r2SCAN gives P63mc 4H-SiC with 2.78% Cd occupancy of the C sublattice (1.3×10²¹ cm⁻³) (neutral dopant superlattice, h site with 4 Si nearest neighbors, lattice fixed at the undoped r2SCAN value, 3m site) (remark: not checked against measurements; another form is close in energy, and other methods may prefer it) an average distance from Cd to its nearest neighbors of 2.269 Å, a shortest bond length around Cd of 2.244 Å, a longest first-neighbour distance around the cadmium atom of 2.277 Å, a displacement of the Cd atom from its ideal lattice site of 0.09 Å, an average first-shell distance around the replaced atom in the undoped lattice of 1.886 Å and an average linear lattice expansion if the cell were free to relax of 0.906 %. r²SCAN+rVV10 predicts that γ-InSe (R3m) with Cd on 6.25% of the In sites (1.1×10²¹ cm⁻³) (bulk layered crystal, periodic array of neutral dopants, site beside 3 Se and 1 In (in its layer's lower half, along z), at the undoped r2SCAN+rVV10 lattice, site symmetry 3m) (remark: not checked against measurements; another form is close in energy, and other methods may prefer it) has an average distance from Cd to its nearest neighbors of 2.670 Å, a shortest bond length around Cd of 2.636 Å, a longest first-neighbour distance around the cadmium atom of 2.772 Å, a displacement of the Cd atom from its ideal lattice site of 0.03 Å, a total magnetic moment per dopant of 0.36 μB and an average first-shell distance around the replaced atom in the undoped lattice of 2.680 Å.